Calculated properties

Sn₂InCd₄Li₈SbTe₁₆ [Pm], interstitial Ag
functional: r2SCAN
change of the cell's net moment with one Ag atom added: 0.00 μB

HfTlF₇ [P2₁], interstitial Ag
functional: r2SCAN
change of the cell's net moment with one Ag atom added: 1 μB

SnMg₂Se₄ [Pnma], interstitial Ag
functional: r²SCAN+rVV10
change of the cell's net moment with one Ag atom added: 0.00 μB